{"compound": "Cu4Hg2Cd5S9", "space_group": "C2", "system": "element: Cu, temperature: 600, vacancies: 0", "method": "PET-MAD, by classical dynamics", "activation energy for Cu diffusion in the perfect crystal from MD with a universal potential [eV]": 0.23}